{"formula": "pre-perovskite lead titanate", "sg": "I4/m", "xc": "r²SCAN", "formation energy from the elements [eV per atom]": -2.54, "lab value": "PbTiO3 (distorted CaTiO3 type, P4mm): formation enthalpy = -286.5 kcal/mol, or -2.485 eV/atom (298 K)"}
{"formula": "Sn4Mn6ScGe2", "sg": "P6/mmm", "xc": "r²SCAN", "formation energy from the elements [eV per atom]": -0.21}